First-principles data

## orthorhombic K2Pd3Te4 (space group #69)
HSEsol results
calculated band gap: 0.8 eV

## Rh3Pt (space group P63/mmc), (0001) surface, 8.8 Å film
WC results
calculated band gap: 0.0 eV

## monoclinic YPTe (space group #11)
MGGAC results
calculated band gap: 0.0 eV

## orthorhombic nickel germanide (010) surface, slab thickness = 5.1 Å
DFT (PBEsol) results
calculated band gap: 0.0 eV

## tetragonal NbPd2 (110) surface (space group #139), slab thickness = 7.1 Å
LDA (VWN) results
calculated band gap: 0.0 eV

## orthorhombic Rh2ZnB (110) surface (space group #63), slab thickness = 13.9 Å
HISS results
calculated band gap: 0.0 eV

## orthorhombic BeCdSe2 (space group #31)
HISS results
calculated band gap: 2.8 eV

## cubic WIr3 (space group #221)
HSEsol results
calculated band gap: 0.0 eV

## tetragonal MgZr3Co2 (space group #123)
DFT (r2SCAN) results
calculated band gap: 0.0 eV

## rhombohedral Nb3W2Mo2 (10-11) surface (space group #166), slab thickness = 11.5 Å
DFT (PBEsol) results
calculated band gap: 0.0 eV

## trigonal TiSn2S6 (space group #162)
HSE06+D3 results
calculated band gap: 1.2 eV

## AgAl3 (space group P4/nmm), (110) surface, 6.1 Å film
DFT (PBEsol) results
calculated band gap: 0.0 eV